Simulation summary

formula, space group, case, method, theoretical electronic band gap [eV]
Ti2Ta4CN5, #156, -, PBEsol+DMFT, 0.00
MgZn4Se5, I-4m2, -3% biaxial strain in the (001) plane, HISS, 3.07
AgZnSbO4, #82, same cell size and shape as AgZnPO4, r2SCAN meta-GGA, 0.43
RbLi2As, #166, -, sX-LDA, 0.66
ordered In0.8Ga0.2P0.8Sb0.2, #44, 1.5 GPa, N12-SX, 1.08
Sr2SnTe3Se, #40, -, DFT (PBEsol), 1.13
Si2O3, P21/c, -, BLYP, 1.19
Sr3AsBr3, #221, same cell size and shape as Sr3SbBr3, HSE06 hybrid DFT, 2.30